Computed values

Compound  Method  Remark  Result
1L-BiTeCl/1L-WSi2N4  HSE06 with r2SCAN's spin-orbit shift  unreliable, as it has next to no gap  calculated band gap E_g of WSi2N4 2.73 eV; calculated band gap E_g of BiTeCl 1.54 eV
1L-MoSeTe/1L-PdS2  HSE06 with r2SCAN's spin-orbit shift  -  calculated band gap E_g of PdS2 2.21 eV; calculated band gap E_g of MoSeTe 1.59 eV
1L-phosphorene/1L-MoS2  HSE06 with r2SCAN's spin-orbit shift  -  calculated band gap E_g of MoS2 2.07 eV; calculated band gap E_g of phosphorene 1.55 eV
1L-MgCl2/1L-MoSTe  HSE06 with r2SCAN's spin-orbit shift  -  calculated band gap E_g of MoSTe 1.49 eV; calculated band gap E_g of MgCl2 7.44 eV
1L-phosphorene/1L-WSTe  HSE06 with r2SCAN's spin-orbit shift  -  calculated band gap E_g of WSTe 1.65 eV; calculated band gap E_g of phosphorene 1.55 eV
1L-PdSe2/1L-HfS2  HSE06 with r2SCAN's spin-orbit shift  -  calculated band gap E_g of HfS2 2.01 eV; calculated band gap E_g of PdSe2 2.25 eV
ZrSe3 on WS2  HSE06 with r2SCAN's spin-orbit shift  -  calculated band gap E_g of WS2 2.04 eV; calculated band gap E_g of ZrSe3 1.22 eV
1L-LaOBr/1L-ZrNBr  HSE06 with r2SCAN's spin-orbit shift  -  calculated band gap E_g of ZrNBr 2.58 eV; calculated band gap E_g of LaOBr 5.54 eV
1L-ZrNCl/1L-WSi2N4  HSE06 with r2SCAN's spin-orbit shift  -  calculated band gap E_g of WSi2N4 2.73 eV; calculated band gap E_g of ZrNCl 2.88 eV
CF on GeS  HSE06 with r2SCAN's spin-orbit shift  -  calculated band gap E_g of GeS 2.38 eV; calculated band gap E_g of CF 4.91 eV
1L-GaSe/1L-MoTeS  HSE06 with r2SCAN's spin-orbit shift  -  calculated band gap E_g of MoTeS 1.49 eV; calculated band gap E_g of GaSe 2.98 eV
1L-TiNBr/1L-PtSe2  HSE06 with r2SCAN's spin-orbit shift  -  calculated band gap E_g of PtSe2 1.74 eV; calculated band gap E_g of TiNBr 1.60 eV